Computed values

Calculations on Pd3 Pu2 Zn1 (R-3m) with PBEsol yield a density ρ of 13.49 g cm⁻³, a mean nearest-neighbor separation of 2.727 Å, a lattice constant a of 5.499 Å, a cell parameter along the c axis of 12.31 Å, an average distance from Zn to its 6 nearest neighbors of 2.594 Å and an average distance from Pd to its 6 nearest neighbors of 2.698 Å.
Calculations on Be3 Mg3 Ni1 O8 (C2/m) with HSE06 yield a density ρ of 3.900 g cm⁻³, a mean nearest-neighbor separation of 1.901 Å, a lattice constant a of 7.843 Å, a cell parameter along the b axis of 7.947 Å, a cell parameter along the c axis of 5.471 Å and a cell angle beta (conventional cell) of 134.3 deg.
Calculations on Ge4 Nb1 Ta3 Y2 (C222) with r²SCAN yield a density ρ of 9.442 g cm⁻³, a mean nearest-neighbor separation of 2.676 Å, a lattice constant a of 5.696 Å, a cell parameter along the b axis of 11.97 Å, a cell parameter along the c axis of 5.695 Å and an average distance from Ta to its 8 nearest neighbors of 2.761 Å.
Calculations on Co3 Ni1 Sn2 Y4 (Cm) with r²SCAN yield a density ρ of 6.686 g cm⁻³, a mean nearest-neighbor separation of 2.636 Å, a lattice constant a of 7.670 Å, a cell parameter along the b axis of 7.676 Å, a cell parameter along the c axis of 7.248 Å and a cell angle beta (conventional cell) of 105.3 deg.
With HSE06, we obtain for Mg2HfO4 (C2/m) a density ρ of 5.458 g cm⁻³, a mean nearest-neighbor separation of 1.975 Å, a lattice constant a of 10.98 Å, a cell parameter along the b axis of 3.289 Å, a cell parameter along the c axis of 5.117 Å and a cell angle beta (conventional cell) of 106.5 deg.
With r²SCAN, we obtain for Ag6 Al2 Ga4 S7 Se5 (P1) a density ρ of 4.879 g cm⁻³, a mean nearest-neighbor separation of 2.370 Å, a lattice constant a of 5.759 Å, a cell parameter along the b axis of 5.937 Å, a cell parameter along the c axis of 16.43 Å and an average distance from Se to its 4 nearest neighbors of 2.534 Å.
With r²SCAN, we obtain for Ca2Ag4Sn3Ge (Amm2) a density ρ of 6.638 g cm⁻³, a mean nearest-neighbor separation of 2.807 Å, a lattice constant a of 6.401 Å, a cell parameter along the b axis of 6.340 Å, a cell parameter along the c axis of 11.60 Å and an average distance from Ge to its 5 nearest neighbors of 2.625 Å.
Calculations on S2 Se4 Sn3 (Cm) with r²SCAN+D3(BJ) yield a density ρ of 5.391 g cm⁻³, a mean nearest-neighbor separation of 2.640 Å, a lattice constant a of 36.89 Å, a cell parameter along the b axis of 3.775 Å, a cell parameter along the c axis of 6.523 Å and a cell angle beta (conventional cell) of 93.19 deg.